Calculated properties

When intermetallic Ba₃Pt₄Ga₄ in Cmcm, #63 is calculated with r²SCAN, the average volume per atom is 23.9 A^3/atom.

When CdGa₂Se₂S₂ in C2, #5 is calculated with r2SCAN+rVV10, the average volume per atom is 23.9 A^3/atom.